Computed values

r²SCAN predicts that vacancy-ordered double perovskite Cs<sub>2</sub>PdBr<sub>6</sub> (temperature: 300, carriers: electrons, doping: 19) has a deformation potential constant E<sub>1</sub> for electrons of 1.5 eV, a high-frequency dielectric constant ε<sub>∞</sub> used in the AMSET calculation of 4.1, a static dielectric constant ε<sub>s</sub> (AMSET input) of 6.3, an effective polar optical phonon energy of 10 meV and a longitudinal (P-wave) modulus fed into AMSET of 20 GPa.